DFT results

ωB97M(2) with measured sublimation enthalpies predicts that Mo(s) formation from Mo(PF$_{3}$)$_{6}$(g) and 18 CH$_{3}$CH(CH$_{3}$)OH(g) with 18 CH$_{3}$C(CH$_{3}$)O(g), 6 PH$_{3}$(g) and 18 HF(g) as by-products (remark: the same calculation in ωB97M-V missed its lab check) has a ΔH(298 K) of reaction of 22.47 eV.
ωB97M-V with measured sublimation enthalpies gives the reaction RuOF4(g) + 3 HCOOH(g) → Ru(s) + 3 CO2(g) + H2O(g) + 4 HF(g) (remark: this method missed its lab check) a ΔH(298 K) of reaction of -6.81 eV.